intermetallic BaSrBi (space group I4/mmm) by DFT (PBEsol) -> B_0 23 GPa
HfTiCN (space group R3m), neutral hafnium vacancy defect, 28-atom cell by r2SCAN meta-GGA -> density of states within about 0.4 eV of the Fermi energy 0.197 states/eV per atom
MgC2 (magnesium acetylide) (space group I4/mmm), (001)-oriented surface, 11.2 Å film by DFT (PBEsol) (remark: doubtful: the cells may differ in a second way, such as a distortion that only some of them made, so their differences needn't come from the stated change) -> E_vac − E_CBM 4.59 eV
NiSi2 (nickel disilicide) (space group Fm-3m), neutral nickel-on-silicon antisite defect, 24-atom cell by DFT (PBEsol) -> density of states within about 0.4 eV of the Fermi energy 0.305 states/eV per atom
Mg4ZnO5 (space group C2/m) by r2SCAN+rVV10 -> direction-averaged hole mass m_h (harmonic mean) 1.244 m_e
cuprite (cuprous oxide), (111)-oriented surface, 10.0 Å film by PET-OMat-S+D3(BJ) (machine-learned potential) -> E_surf 1.20 J/m²
(11-20)-oriented AlGaPSb surface (space group P3m1), 8.2 Å film by DFT (PBE) -> E_vac − E_CBM 3.65 eV
GaSb (gallium antimonide), (110) film, about 9 Å thick by DFT (PBE) -> VBM depth below vacuum 4.53 eV
(001)-oriented Hf3CN2 surface (space group Immm), 9.6 Å film by DFT-LDA -> density of states within about 0.2 eV of the Fermi energy 0.404 states/eV per atom
(110)-oriented cubic aluminum antimonide surface, 4.4 Å film by HSE06 hybrid DFT -> VBM depth below vacuum 5.60 eV [measured: ionisation energy 5.22 eV (single crystal, (110) face, 2e+17 carriers per cm³, 300 K, p-type, photoemission threshold)]
Cd5S4Se (space group Imm2) by DFT (PBEsol) -> calculated band gap E_g 0.81 eV
galena (lead sulfide) by HSE06 hybrid DFT -> calculated E_g (direct) 1.009 eV [measured: smallest direct gap 0.41 eV (rocksalt, 300 K)]
SiGe2N4 (space group Imma) by MACE-MPA-0 (machine-learned potential) -> mixing energy relative to Si3N4 and Ge3N4 in the Fd-3m structure -10.84 meV atom⁻¹
HfTiO4 (hafnium titanate) (space group P21/m), neutral hydrogen in an interstitial position, 24-atom cell by DFT (PBEsol) -> calculated maximum gap around the Fermi energy 3.083 eV, calculated HOMO-LUMO energy gap ΔE_HL 0.000 eV [measured: HfTiO4 (orthorhombic, Pbcn): optical gap 3.42 eV (film, annealed, indirect allowed transition, XPS Hf:Ti 0.38:0.62, optical absorption)]
GeSb2SeTe3 (space group R3m), sheet, 1 layer by vdW-DF-cx (remark: doubtful) -> VBM depth below vacuum 5.92 eV
hafnium zirconium titanium oxide HfZr2TiO8 (space group I-4), neutral interstitial zirconium, 24-atom cell, from the pure elements by DFT (PBE) -> ΔE_f 2.28 eV
Sc3B2Al3N8 (space group Pm) by r2SCAN meta-GGA -> E_f -1.35 eV per atom
Ti2AuCuSi4 (space group P-4m2), Ta substituting for Ti, 1 in 8 by DFT (PBE) -> density of states within about 0.4 eV of the Fermi energy 0.400 states/eV per atom
Au (gold), (111) film, about 12 Å thick, with Pd for the outermost Au by DFT (PBE) -> density of states within about 0.2 eV of the Fermi energy 0.551 states/eV per atom
In2ScGaAl2N6 (space group Cm) by DFT (PBE) -> electron effective mass m* 0.21 m_e
PdPtSbBi (space group P3m1), (11-20) surface, 6.3 Å film by BLYP (remark: doubtful: it includes the strain energy of another functional's geometry) -> E_surf 0.47 J/m²
(11-20)-oriented WC-type niobium nitride surface, 8.9 Å film by PET-MAD-S 1.6 (machine-learned potential) -> E_surf 3.30 J/m²
(11-20)-oriented Si2CGe surface (space group P3m1), 7.1 Å film by DFT (PBE) -> VBM depth below vacuum 4.72 eV
MgS, (001) film, about 10 Å thick, with Cd for the outermost Mg by PBE+D3(BJ) -> E_vac − E_CBM 4.39 eV
SbOBr3 (space group C2/m), neutral bromine vacancy defect (site 2 of 3), 30-atom cell by r2SCAN+D3(BJ)-ATM -> density of states within about 0.4 eV of the Fermi energy 0.262 states/eV per atom
gallium aluminum arsenide Ga2Al3As5 (space group I-4m2) by PET-MAD-S 1.6+D3(BJ) (machine-learned potential) -> volume per atom 22.5 Å³/atom
Ta (tantalum) (space group Im-3m) by DFT (PBE) -> density of states within about 0.4 eV of the Fermi energy 1.272 states/eV per atom
In3Al2As4Sb (space group P1), Ge substituting for In (site 1 of 3), 1 in 9 by PET-OMAD-S (machine-learned potential) -> ΔE_sub 0.67 eV
(11-20)-oriented AlIn2Sb2As surface (space group P3m1), 6.6 Å film by HSEsol -> VBM depth below vacuum 5.30 eV
Ga4B2P5Sb (space group P3m1), Zn substituting for Ga (site 2 of 4), 1 in 16 by DFT (PBEsol) -> density of states within about 0.4 eV of the Fermi energy 0.079 states/eV per atom
Sr2HfSnO6 (space group I4/m) by DFT (PBEsol) (remark: doubtful) -> direction-averaged hole mass m_h (harmonic mean) 2.093 m_e
Sn5S4Se6 (space group P-3m1), substitutional phosphorus on the sulfur site (site 2 of 2), 8.33% P by DFT-LDA (remark: doubtful) -> net magnetic moment of the simulation cell (spin only) 0.000 Bohr magnetons, max. atomic spin moment m_s 0.000 Bohr magnetons